Simulation summary

Crystal	Symmetry	Case	Method	Remark	Result
CoNiSi₂	Pmc2₁	-1% (001) biaxial strain	PET-OMat-S (machine-learned potential)	-	energy relative to the unstrained cell 2.000 meV/atom; mean in-plane stress, positive in tension -2.692 GPa
Fr3KBr4	Cmmm	+1.5% uniaxial strain along [010]	PET-MAD-S 1.6 (machine-learned potential)	doubtful: it relaxed to a cell whose proportions differ from the given one's by over 8%	energy relative to the unstrained cell 0.587 meV/atom; uniaxial stress, positive in tension 0.259 GPa
Hg₄Se₃Te	R3m	-1% (0001) biaxial strain	Stillinger-Weber (force field)	-	energy relative to the unstrained cell 1.401 meV/atom; mean in-plane stress, positive in tension -0.762 GPa
Fe₇Pt	Cmmm	+1% (010) biaxial strain	PET-OMat-S (machine-learned potential)	-	energy relative to the unstrained cell 2.424 meV/atom; mean in-plane stress, positive in tension 3.041 GPa
TiO	P-62m	+1.5% biaxial strain in the (0001) plane	PET-OMat-S (machine-learned potential)	-	energy relative to the unstrained cell 6.454 meV/atom; mean in-plane stress, positive in tension 6.320 GPa
CdHg₄Se₅	I-4	-1.5% (001) biaxial strain	r²SCAN	-	energy relative to the unstrained cell 1.606 meV/atom; mean in-plane stress, positive in tension -0.572 GPa
α-Mg2V2O7	P21/c	-1% uniaxial strain along [010]	PET-OMAD-S (machine-learned potential)	-	energy relative to the unstrained cell 0.473 meV/atom; uniaxial stress, positive in tension -1.342 GPa
Ni₃In₄Sn	P4mm	+0.75% [110] uniaxial strain	r²SCAN	-	energy relative to the unstrained cell 0.345 meV/atom; uniaxial stress, positive in tension 0.628 GPa